crystal; symmetry; case; theory; remark; E_surf [J m-2]
(110) cubic Cs2GeBr6 surface; No. 225; 3.8 Å thin film; HSE06 hybrid DFT; -; 0.1
(100) tetragonal ScNi2P2 surface; No. 139; 7.4 Å thin film; r2SCAN meta-GGA; -; 1.7
(10-10) hexagonal NiWP2 surface; No. 194; 5.7 Å thin film; GGA-PBEsol; -; 2.0
(100) tetragonal Ca4GeS5 surface; No. 79; 4.4 Å thin film; GGA-PBEsol; -; 0.6
(001) orthorhombic TaVSi surface; No. 62; 15.7 Å thin film; DFT-LDA; doubtful: it includes the strain energy of another functional's geometry; 3.3
(010) orthorhombic Ti6WAl5 surface; No. 65; 6.2 Å thin film; EAM (force field); -; 1.0
(0001) trigonal Na3ScBr6 surface; No. 163; 19.4 Å thin film; CHGNet 0.3.0 (machine-learned potential); -; 0.0
(100) tetragonal LaRhPdSi2 surface; No. 119; 4.1 Å thin film; AM05; doubtful: it includes the strain energy of another functional's geometry; 1.6
(010) orthorhombic Pb3S2Se surface; No. 71; 12.0 Å thin film; SG4; doubtful: it includes the strain energy of another functional's geometry; 0.2
(110) tetragonal MnCo5 surface; No. 123; 10.3 Å thin film; SevenNet-0 (machine-learned potential); -; 2.1
(11-20) trigonal RbNiInCl6 surface; No. 149; 12.7 Å thin film; r²SCAN+rVV10; doubtful: it includes the strain energy of another functional's geometry; 0.3
(0001) hexagonal Cu2Sn3 surface; No. 194; 6.3 Å thin film; PET-OMat-S (machine-learned potential); -; 0.6
CoPt5; P-62m; (10-10) surface, 12.3 Å film; r2SCAN meta-GGA; -; 2.0
(0001) hexagonal WPt3 surface; No. 194; 9.2 Å thin film; r²SCAN+D3(BJ)+SOC; -; 2.4
(11-20) hexagonal Sc4C2SbTe surface; No. 187; 6.9 Å thin film; TM; doubtful: it includes the strain energy of another functional's geometry; 1.4
(110) cubic MgPd2Cu surface; No. 225; 4.3 Å thin film; r2SCAN meta-GGA; -; 1.4
(110) tetragonal Mn2Fe3Pt2Ni3 surface; No. 99; 7.3 Å thin film; GGA-PBEsol; not the ground state; 2.3
(001) orthorhombic Au6Ag5In surface; No. 71; 12.2 Å thin film; PET-MAD-S 1.6 (machine-learned potential); -; 1.1
V2FeGa; Ama2; (110) surface, 5.6 Å film; GGA-PBEsol; doubtful; 2.7
(001) monoclinic Ti2Nb3N5 surface; No. 12; 9.7 Å thin film; GGA-PBEsol; -; 2.1
MoCoNi2Si5; Imm2; (100) surface, 5.7 Å film; SevenNet-0 (machine-learned potential); -; 1.4
(100) orthorhombic NaCoF3 surface; No. 62; 11.2 Å thin film; r2SCAN meta-GGA; not the ground state; 0.6
(010) monoclinic Y2ScZr3N6 surface; No. 12; 14.7 Å thin film; HISS+SOC; doubtful: it includes the strain energy of another functional's geometry; 2.6
(010) monoclinic YHOS surface; No. 11; 5.8 Å thin film; r2SCAN meta-GGA; -; 0.8